Simulation summary

Within r2SCAN+D4, TeIBr [P21] is found to have a formation energy of -0.2 eV per atom.